According to DFT-HSE06, triclinic KNaTeBrCl5 (space group P1) (remark: doubtful: it includes the strain energy of another functional's geometry) has an alloy formation enthalpy from the P312 parent compounds KNaTeBr6 and KNaTeCl6 of 0.491 meV atom⁻¹.